Calculated properties

BePdF6 (R-3) by GGA-PBE -> B0 56 GPa